{"formula": "cubic ordered Na0.75Li0.25H", "sg": "#221", "xc": "r2SCAN+D4", "average ε∞": 3.018}
{"formula": "orthorhombic HgCuLiI4", "sg": "#16", "xc": "DFT (PBE)", "remark": "doubtful", "average ε∞": 5.763, "directionally averaged long-wavelength refractive index": 2.401}
{"formula": "orthorhombic GaIn2P3", "sg": "#36", "xc": "DFT (PBE)", "remark": "doubtful", "average ε∞": 11.15, "directionally averaged long-wavelength refractive index": 3.339}
{"formula": "boron subarsenide (B6As)", "xc": "DFT (PBEsol)", "average ε∞": 7.751, "directionally averaged long-wavelength refractive index": 2.784, "optical anisotropy Δn (ne − no)": 0.041}